Computed values

monoclinic Na$_4$CO$_4$ (space group C2/c, monoclinic) was studied in DFT-r2SCAN, where its density equals 2.75 g/cm³, its energy above competing phases equals 88 meV/atom and its cohesive energy equals 4.20 eV/atom.
tetragonal KRh$_2$P$_2$ (space group I4/mmm, tetragonal) was studied in vdW-DF3-opt2, where its density equals 5.22 g/cm³ and its states at Fermi level equals 0.29 per eV per atom.
Within r2SCAN+rVV10, cubic BaIrP (space group P2$_1$3, cubic) is found to have a density of 8.82 g/cm³, a cohesive energy of 5.54 eV/atom and a states at Fermi level of 0.28 per eV per atom.
Within DFT-r2SCAN, cubic Sc$_3$PbC (space group Pm$\bar{3}$m, cubic) is found to have a density of 6.26 g/cm³, an energy above competing phases of -50 meV/atom, a cohesive energy of 5.32 eV/atom and a states at Fermi level of 0.51 per eV per atom.
Within DFT-r2SCAN, orthorhombic LaCoGe (space group Pnma, orthorhombic) is found to have a density of 7.61 g/cm³, an energy above competing phases of 107 meV/atom, a cohesive energy of 4.71 eV/atom and a states at Fermi level of 0.46 per eV per atom.
Within DFT-r2SCAN, Y2MgNiCd (space group Cmcm) is found to have a density of 5.34 g/cm³, an energy above competing phases of 59 meV/atom, a cohesive energy of 3.41 eV/atom and a states at Fermi level of 0.44 per eV per atom.
Within r2SCAN+rVV10, rhombohedral Eu$_2$PI (space group R$\bar{3}$m, rhombohedral) is found to have a density of 6.18 g/cm³, an energy above competing phases of -66 meV/atom, a cohesive energy of 4.12 eV/atom and a states at Fermi level of 0.41 per eV per atom.
Within r2SCAN+rVV10, tetragonal KMo$_2$As$_2$ (space group I4/mmm, tetragonal) (spin polarisation off) is found to have a density of 5.79 g/cm³, a cohesive energy of 4.18 eV/atom and a states at Fermi level of 0.139 per eV per atom.
SmThAl6 (space group P-6m2) was studied in DFT-r2SCAN, where its density equals 5.42 g/cm³, its energy above competing phases equals -5 meV/atom and its states at Fermi level equals 0.16 per eV per atom.
Experimentally, ThSn3 (Pm-3m) has a density of 9.3 g/cm³ (L12, 298 K, X-ray powder diffraction). AuCu3-type ThSn$_3$ was studied in DFT-PBE, where its density equals 9.05 g/cm³, its energy above competing phases equals -21 meV/atom, its cohesive energy equals 4.39 eV/atom and its states at Fermi level equals 0.76 per eV per atom.
tetragonal Ba$_2$HfS$_4$ (space group I4/mmm, tetragonal) was studied in r2SCAN+rVV10, where its density equals 5.06 g/cm³, its energy above competing phases equals 1 meV/atom and its cohesive energy equals 5.61 eV/atom.
Within DFT-r2SCAN, WC-type ZrSe is found to have a density of 7.02 g/cm³, an energy above competing phases of -141 meV/atom, a cohesive energy of 5.66 eV/atom and a states at Fermi level of 0.08 per eV per atom.
Within DFT-r2SCAN, TbNi4Ga (space group F-43m) is found to have a density of 9.55 g/cm³, an energy above competing phases of 97 meV/atom and a states at Fermi level of 0.70 per eV per atom.
CePd2Ga3 (space group P6/mmm) was studied in DFT-r2SCAN, where its density equals 8.67 g/cm³, its energy above competing phases equals 13 meV/atom and its states at Fermi level equals 0.53 per eV per atom.
When Pd4S (P-421c) is measured, the density is 10.27 g/cm³ (single crystal, 298 K). Within DFT-r2SCAN, tetragonal Pd$_4$S (space group P$\bar{4}$2$_1$c, tetragonal) is found to have a density of 10.20 g/cm³, an energy above competing phases of -2 meV/atom, a cohesive energy of 4.09 eV/atom and a states at Fermi level of 0.49 per eV per atom.
hexagonal CsBS$_2$ (space group P$\bar{6}$m2, hexagonal) was studied in DFT-r2SCAN, where its density equals 2.55 g/cm³, its energy above competing phases equals 52 meV/atom and its cohesive energy equals 4.18 eV/atom.
rhombohedral AuThN (space group R$\bar{3}$m, rhombohedral) was studied in r2SCAN+D4, where its density equals 11.90 g/cm³ and its energy above competing phases equals 61 meV/atom.
Within DFT-PBE, rhombohedral CeThN$_2$ (space group R$\bar{3}$m, rhombohedral) is found to have a density of 9.89 g/cm³, an energy above competing phases of -11 meV/atom, a cohesive energy of 6.82 eV/atom and a states at Fermi level of 0.86 per eV per atom.
Hf6Ti5N12 (space group R-3m) was studied in DFT-r2SCAN, where its density equals 9.45 g/cm³, its cohesive energy equals 6.96 eV/atom and its states at Fermi level equals 0.088 per eV per atom.
Within DFT-r2SCAN, monoclinic CsPaO$_3$ (space group C2/m, monoclinic) is found to have a density of 6.22 g/cm³, an energy above competing phases of 46 meV/atom and a cohesive energy of 6.37 eV/atom.
Measurements on Pd3Pb (Pm-3m) find a density of 13.32 g/cm³ (zvyagintsevite). Within DFT-r2SCAN, L12 Pd$_3$Pb is found to have a density of 12.95 g/cm³, an energy above competing phases of -64 meV/atom, a cohesive energy of 4.10 eV/atom and a states at Fermi level of 0.17 per eV per atom.
Within DFT-r2SCAN, Li2CaCu3 (space group P6/mmm) is found to have a density of 4.25 g/cm³, an energy above competing phases of 83 meV/atom, a cohesive energy of 2.81 eV/atom and a states at Fermi level of 0.45 per eV per atom.
monoclinic TlPb$_2$O$_2$Br$_3$ (space group C2/m, monoclinic) was studied in optB86b-vdW, where its density equals 7.37 g/cm³ and its energy above competing phases equals 11 meV/atom.
Within DFT-r2SCAN, tetragonal Ba$_3$SiO$_5$ (space group I4/mcm, tetragonal) is found to have a density of 5.75 g/cm³, an energy above competing phases of -5 meV/atom and a cohesive energy of 5.93 eV/atom.